We ran DFT (PBE) on BeZnTe2 (#115) and found that its excess enthalpy over a mechanical mixture of F-43m ZnTe and F-43m BeTe is 22.07 meV per atom.